Calculated properties

We ran HSE06+SOC on n-type conduction in LiC5H3O2N4·2H2O (space group P1, triclinic) and found that its maximum S²σ/τ at 300 K is 6.8 ×10¹⁰ W/(m K² s), its maximum S²σ/τ at 600 K is 12 ×10¹⁰ W/(m K² s) and its maximum S²σ/τ at 900 K is 14 ×10¹⁰ W/(m K² s).
When hole carriers in Ba3InB9O18 (space group P63/m, hexagonal) is calculated with r2SCAN+SOC, the maximum S²σ/τ at 300 K is 8.2 ×10¹⁰ W/(m K² s), the maximum S²σ/τ at 600 K is 11 ×10¹⁰ W/(m K² s) and the maximum S²σ/τ at 900 K is 13 ×10¹⁰ W/(m K² s).
When electrons in Ca6Si2NF (space group Fm-3m) is calculated with r2SCAN+SOC (remark: The undoped crystal's own electrons and holes change the coefficient by 10 μV/K or more up to 10¹⁸ per cm³ at 600 K and up to 10¹⁹ at 900 K, and the second set's often at heavier doping and lower temperature too. Those values, of which some even have their sign reversed, hang on the gap, and on giving electrons and holes the same relaxation time. r2SCAN usually makes a gap too narrow. HSE06 gives these bands a gap of 0.66 eV), the maximum S²σ/τ at 300 K is 4.7 ×10¹⁰ W/(m K² s), the maximum S²σ/τ at 600 K is 12 ×10¹⁰ W/(m K² s) and the maximum S²σ/τ at 900 K is 22 ×10¹⁰ W/(m K² s).
We ran HSE06+SOC on electrons in Cd4SiS6 (space group Cc) and found that its maximum S²σ/τ at 300 K is 1.9 ×10¹⁰ W/(m K² s), its maximum S²σ/τ at 600 K is 5.2 ×10¹⁰ W/(m K² s) and its maximum S²σ/τ at 900 K is 9.6 ×10¹⁰ W/(m K² s).
When holes in BiP3O9 (space group P21/c) is calculated with HSE06+SOC, the maximum S²σ/τ at 300 K is 6.5 ×10¹⁰ W/(m K² s), the maximum S²σ/τ at 600 K is 11 ×10¹⁰ W/(m K² s) and the maximum S²σ/τ at 900 K is 12 ×10¹⁰ W/(m K² s).
We ran r2SCAN+SOC on hole carriers in yttrium aluminum oxide Y3AlO6 (space group R-3, rhombohedral) and found that its maximum S²σ/τ at 300 K is 16 ×10¹⁰ W/(m K² s), its maximum S²σ/τ at 600 K is 25 ×10¹⁰ W/(m K² s) and its maximum S²σ/τ at 900 K is 28 ×10¹⁰ W/(m K² s).
When n-type conduction in niobium cobalt indium antimonide Nb2Co2InSb (space group I-42d, tetragonal) is calculated with r2SCAN+SOC (remark: The undoped crystal's own electrons and holes change the coefficient by 10 μV/K or more up to 10¹⁸ per cm³ at 600 K and up to 10¹⁹ at 900 K, and the second set's often at heavier doping and lower temperature too. Those values hang on the gap, and on giving electrons and holes the same relaxation time. HSE06 gives these bands a gap of 0.89 eV), the maximum S²σ/τ at 300 K is 15 ×10¹⁰ W/(m K² s), the maximum S²σ/τ at 600 K is 44 ×10¹⁰ W/(m K² s) and the maximum S²σ/τ at 900 K is 66 ×10¹⁰ W/(m K² s).
We ran r2SCAN+SOC on holes in black P (space group Cmce) (remark: The undoped crystal's own electrons and holes change the coefficient by 10 μV/K or more up to 10¹⁹ per cm³ at 300 K, up to 10¹⁹ at 600 K and up to 10²⁰ at 900 K, and the second set's often at heavier doping and lower temperature too. Those values, of which some even have their sign reversed, hang on the gap, and on giving electrons and holes the same relaxation time. r2SCAN can close a real gap. HSE06 gives these bands a gap of 0.41 eV) and found that its maximum S²σ/τ at 300 K is 2.1 ×10¹⁰ W/(m K² s), its maximum S²σ/τ at 600 K is 5.9 ×10¹⁰ W/(m K² s) and its maximum S²σ/τ at 900 K is 12 ×10¹⁰ W/(m K² s).
When holes in Li2CeN2 (space group P-3m1) is calculated with r2SCAN+SOC (remark: The undoped crystal's own electrons and holes change the coefficient by 10 μV/K or more up to 10¹⁸ per cm³ at 900 K, and the second set's often at heavier doping and lower temperature too. Those values hang on the gap, and on giving electrons and holes the same relaxation time. r2SCAN usually makes a gap too narrow. HSE06 gives these bands a gap of 2.68 eV), the maximum S²σ/τ at 300 K is 13 ×10¹⁰ W/(m K² s), the maximum S²σ/τ at 600 K is 45 ×10¹⁰ W/(m K² s) and the maximum S²σ/τ at 900 K is 68 ×10¹⁰ W/(m K² s).
We ran r2SCAN+SOC on hole carriers in pyrargyrite (Ag3SbS3) and found that its maximum S²σ/τ at 300 K is 3.2 ×10¹⁰ W/(m K² s), its maximum S²σ/τ at 600 K is 8.6 ×10¹⁰ W/(m K² s) and its maximum S²σ/τ at 900 K is 15 ×10¹⁰ W/(m K² s).
We ran r2SCAN+SOC on n-type conduction in ferrielectric CuInP2S6 and found that its maximum S²σ/τ at 300 K is 3.5 ×10¹⁰ W/(m K² s), its maximum S²σ/τ at 600 K is 7.2 ×10¹⁰ W/(m K² s) and its maximum S²σ/τ at 900 K is 13 ×10¹⁰ W/(m K² s).
When hole carriers in sodium ruthenium hydride Na3RuH7 (space group P42/mnm, tetragonal) is calculated with r2SCAN+SOC (remark: The holes are so heavy that they may hop rather than move in bands, which the calculation assumes), the maximum S²σ/τ at 300 K is 2.8 ×10¹⁰ W/(m K² s), the maximum S²σ/τ at 600 K is 3.0 ×10¹⁰ W/(m K² s) and the maximum S²σ/τ at 900 K is 2.8 ×10¹⁰ W/(m K² s).
We ran r2SCAN+SOC on n-type conduction in As2Te3O11 (space group P-1, triclinic) and found that its maximum S²σ/τ at 300 K is 6.4 ×10¹⁰ W/(m K² s), its maximum S²σ/τ at 600 K is 13 ×10¹⁰ W/(m K² s) and its maximum S²σ/τ at 900 K is 21 ×10¹⁰ W/(m K² s).
When electrons in La2Te4O11 (space group C2/c) is calculated with r2SCAN+SOC, the maximum S²σ/τ at 300 K is 7.7 ×10¹⁰ W/(m K² s), the maximum S²σ/τ at 600 K is 11 ×10¹⁰ W/(m K² s) and the maximum S²σ/τ at 900 K is 13 ×10¹⁰ W/(m K² s).
We ran r2SCAN+SOC on hole carriers in thallium scandium molybdenum oxide TlScMo2O8 (space group P-3m1, trigonal) and found that its maximum S²σ/τ at 300 K is 15 ×10¹⁰ W/(m K² s), its maximum S²σ/τ at 600 K is 24 ×10¹⁰ W/(m K² s) and its maximum S²σ/τ at 900 K is 30 ×10¹⁰ W/(m K² s).
When n-type conduction in lanthanum bismuth oxide LaBiO4 (space group P21/c, monoclinic) is calculated with HSE06+SOC, the maximum S²σ/τ at 300 K is 3.0 ×10¹⁰ W/(m K² s), the maximum S²σ/τ at 600 K is 8.2 ×10¹⁰ W/(m K² s) and the maximum S²σ/τ at 900 K is 15 ×10¹⁰ W/(m K² s).